{"compound": "α-cristobalite SiO2(101) with 4.9 single silanols per nm²", "system": "surface O atom (bonded to Si, and to V of the adsorbate; 0.4 Å below the adsorbate-free surface's top heavy atom) beside the adsorbed product of the step O-H* + VCl4 → O-VCl3* + HCl, coverage 0.61 per nm²", "method": "HSE06 ΔSCF on r2SCAN+rVV10 geometries", "remark": "its lab check passed, but had no case like this; the product may have lower forms", "EB(O 1s) (adsorbate-free surface E_vac = 0, calibrated to one experimental line) [eV]": 537.55, "O 1s chemical shift referenced to the substrate's own O 1s line [eV]": -0.40}